formula & symmetry & system & theory & remark & result \\
\hline
ZnIn$_{6}$SnN$_{8}$ & P$\bar{4}$2m & - & DFT-PBEsol & - & bulk modulus B 137 GPa \\
ZnIn2SnO6 & R3 & -2.4% uniaxial strain along [0001] & DFT-PBEsol & doubtful & average electronic part of the relative permittivity 5.020; n$_{∞}$ (orientational average) 2.240 \\
Mo$_{2}$Al & I4/mcm & - & DFT-PBEsol & - & min. optical phonon freq. at Γ (imag. as negative) 120.7 cm^-1; phonon-limited basal-plane resistivity at 300 K 84.83 μΩ·cm; e-ph resistivity at 300 K (I ∥ c) 31.76 μΩ·cm; total EPC strength λ 0.738; 300 K electron mean free path 2.245 nm \\
W3Fe5 & P4/mmm & at 1.5 GPa & DFT (LDA) & - & N(E) within ~0.2 eV of E$_{F}$ 1.037 states/eV per atom; spin polarization P close to the Fermi level -6.52 %; max. atomic spin moment m$_{s}$ 1.719 μB \\